DFT results

A sheet of BiSb3Se6 (+2.25% biaxial strain in its plane) was studied in DFT-PBEsol, where its E_vac − E_VBM equals 5.60 eV.
Within Tersoff (force field), monoclinic ordered Si0.5Ge0.5 [C2/c] is found to have a relative energy E_rel (reference: Pmma ordering) of -1.445 meV atom⁻¹.
Within DFT-PBE, monoclinic InGaBSb3 [Cm] (uniaxial strain ∥ [010]: +1%) is found to have a mean atomic volume of 27.7 Å³/atom.
hexagonal ordered Hg0.5Zn0.5Se [P63mc] was studied in DFT-PBE, where its mean atomic volume equals 27.1 Å³/atom.
monoclinic AlB5N6 [Cm] was studied in DFT (LDA) (remark: doubtful), where its effective mass of electrons equals 0.50 m_0.
cubic Rb2AgInBr6 [Fm-3m] was studied in DFT-PBEsol, where its calculated band gap equals 0.00 eV.
Within DFT-PBEsol, tetragonal SrCaPI [P4/mmm] is found to have a minimum optical phonon frequency ω_min at the Γ point (imaginary modes negative) of -28.24 1/cm.
AlB2-type HfB2 [P6/mmm] (+2.4% (0001) biaxial strain) was studied in PW91, where its density of states N(E) averaged over approximately E_F ± 0.2 eV equals 0.113 states/eV per atom, its ΔE vs. the undeformed cell equals 19.48 meV atom⁻¹ and its average of the two in-plane principal stresses (tension taken as positive) equals 12.96 GPa.
Within rVV10, rhombohedral Ge2C3 [R-3m] (at 1.5 GPa) is found to have a (V − V_0)/V_0 of -1.625 %.
Within PET-OMat-S (machine-learned potential), monoclinic IrPdNi2Si2Ge2 [Pm] is found to have a Voigt–Reuss–Hill shear modulus of 63.04 GPa and a Hill Young's modulus E_H of 166.1 GPa.
Within PET-OMAD-S (machine-learned potential), tetragonal PbCdSe2 [P4/mmm] is found to have a Voigt–Reuss–Hill shear modulus of 25.24 GPa, a Hill Young's modulus E_H of 65.80 GPa, a single-crystal elastic constant C11 of 89.03 GPa, a single-crystal elastic constant C12 of 56.47 GPa, a single-crystal elastic constant C13 of 22.59 GPa and a single-crystal elastic constant C33 of 121.0 GPa.
Hf2PtNiGe2 [P-4m2] (+2% biaxial strain in the (001) plane) was studied in DFT-PBE (remark: without LO-TO splitting), where its highest-frequency Γ mode without LO–TO splitting equals 221 1/cm.
Within DFT (LDA), hexagonal ordered VS1.5Se0.5 [P-6m2] (-1.5% (0001) biaxial strain) is found to have a density of states N(E) averaged over approximately E_F ± 0.4 eV of 0.732 states/eV per atom, an electron spin polarization in an energy window around E_F of -5.31 % and a largest local spin magnetic moment μ_spin of 0.469 μB.
hexagonal MnOsSn [P63/mmc] was studied in DFT (LDA), where its net spin moment equals 0.95 μB per atom.
trigonal CoZnO2 [P3m1] (ordered, space group P3m1, 17% unlike pairs) was studied in SCAN, where its largest local spin magnetic moment μ_spin equals 2.634 μB.
CaHgBiF [P4/nmm] (on the lattice of CaCdBiF) was studied in DFT-PBEsol, where its calculated band gap equals 0.00 eV.
rhombohedral ordered KCl0.5Br0.5 [R-3m] (-2% (0001) biaxial strain) was studied in r2SCAN+rVV10, where its mean atomic volume equals 32.0 Å³/atom.
Within DFT-PBEsol, tetragonal CaNi2Si2 [I4/mmm] (remark: without LO-TO splitting) is found to have a highest-frequency Γ mode without LO–TO splitting of 361 1/cm.
cubic Li5BiO [F-43m] was studied in DFT-PBE (remark: doubtful: it includes the strain energy of another functional's geometry), where its formation energy per atom equals -0.88 eV per atom.
Within DFT (LDA), tetragonal Pb3S2Te [I4/mmm] is found to have a unit cell dimension a of 4.289 angstrom, a c-axis length of 18.03 angstrom, a theoretical density of 8.144 g/cm³ and a mean NN distance of 2.919 angstrom.
Within DFT-PBE, NaYBiI [P4/mmm] is found to have a theoretical density of 5.720 g/cm³, a mean NN distance of 3.149 angstrom, a unit cell dimension a of 4.454 angstrom, a c-axis length of 6.554 angstrom and an average of the 6 shortest interatomic distances from the Y site of 3.192 angstrom.
TiCo2Ni [P4/mmm] (+1.6% biaxial strain in the (100) plane) was studied in DFT (LDA), where its density of states N(E) averaged over approximately E_F ± 0.2 eV equals 1.048 states/eV per atom, its average v_F equals 2.255 10⁵ m/s, its electron spin polarization in an energy window around E_F equals -38.47 % and its largest local spin magnetic moment μ_spin equals 0.808 μB.
A two-dimensional structure of ordered Hf0.5Zr0.5S2 was studied in HSE06@PBE, where its E_vac − E_VBM equals 7.00 eV.
Within MACE-MPA-0+D3(BJ) (machine-learned potential), Na3AsS4 [I-43m] (on the lattice of Na3PS4) is found to have a longitudinal acoustic velocity (polycrystalline average) of 4.352 km/s, a transverse elastic wave velocity in the polycrystal of 2.156 km/s and a Debye temperature Θ_D from the average sound velocity of 264.0 K.
zincblende GaAs [F-43m] (+0.75% (110) biaxial strain) was studied in DFT-PBE, where its ΔE vs. the undeformed cell equals 1.000 meV atom⁻¹ and its average of the two in-plane principal stresses (tension taken as positive) equals 0.989 GPa.
Within DFT-PBE, orthorhombic Rb2PbO3 [Cmc21] is found to have a calculated band gap of 1.31 eV.
tetragonal Sr2MnFeO6 [P4/mmm] (+1.6% (100) biaxial strain) was studied in DFT-r2SCAN, where its density of states N(E) averaged over approximately E_F ± 0.2 eV equals 0.117 states/eV per atom, its electron spin polarization in an energy window around E_F equals 43.78 % and its largest local spin magnetic moment μ_spin equals 3.307 μB.
Within PET-OMAD-S (machine-learned potential), tetragonal ordered In0.8Al0.2As0.2Sb0.8 [P4mm] is found to have a formation energy per atom of 0.09 eV per atom.
Within DFT-PBEsol, hexagonal V3P2Se3 [P-62m] is found to have a density of states N(E) averaged over approximately E_F ± 0.2 eV of 0.811 states/eV per atom, an electron spin polarization in an energy window around E_F of 17.32 % and a largest local spin magnetic moment μ_spin of 0.628 μB.
tetragonal ordered BeS0.8Se0.2 [I-4m2] was studied in DFT-PBEsol (remark: doubtful), where its effective mass of electrons equals 0.37 m_0.
Within DFT-PBEsol, monoclinic ordered Sn0.25Si0.75O2 [P2/m] (+1.5% strain along the [001] axis, no transverse cell relaxation) is found to have an effective mass of electrons of 0.40 m_0.
Within DFT (LDA), monoclinic ordered Hf0.5Zr0.5O2 [Pc] is found to have a calculated lowest direct band-gap energy E_dir of 4.104 eV.